DFT results

We ran GGA-PBEsol on ZnCd$_2$STe$_2$ (space group Imm2) and found that its calculated VBM–CBM gap is 0.65 eV.
When In$_5$PS$_4$Cl$_2$ (space group Amm2) is calculated with revPBE (remark: doubtful), the m$_e$* is 0.40 m_0.
When cubic cesium lead tribromide (space group Pm-3m) is calculated with TASK, the calculated VBM–CBM gap is 2.96 eV.
When C54 TiSi2 (space group Fddd) (+3% uniaxial strain along [001]) is calculated with PET-OMAD-S (machine-learned potential), the strain energy per atom is 12.07 meV atom⁻¹ and the axial stress under uniaxial loading (tensile positive) is 9.070 GPa.
We ran GGA-PBEsol on W$_3$Nb$_2$ (space group Fmmm) (+3% biaxial strain in the (001) plane) and found that its d$_{max}$ from W to its first coordination shell is 3.286 Å and its strain along the (001) plane normal is -2.918 %.
We ran GGA-PBE on spinel tin(IV) nitride (remark: doubtful) and found that its modulus of rigidity (Hill average) is 81.18 GPa, its E$_{Hill}$ is 204.0 GPa, its elastic constant C$_{11}$ is 210.5 GPa, its elastic constant C$_{12}$ is 104.3 GPa, its elastic constant C$_{44}$ is 107.9 GPa and its Poisson's ratio ν$_H$ in the Hill approximation is 0.257. As measured, Sn3N4 (Fd-3m) has a shear modulus of 64 GPa (γ, spinel, nanoindentation).
We ran GGA-PBE on 4H-silicon carbide (+1% uniaxial strain along [0001]) and found that its calculated VBM–CBM gap is 2.16 eV. When unstrained SiC (4H, P63mc) is measured, the band gap is 3.26 eV (indirect).
When TaK$_2$SbO$_6$ (space group P4/mmm) (+3% uniaxial strain along [110]) is calculated with SevenNet-0 (machine-learned potential), the volume is 13.3 Å3/atom.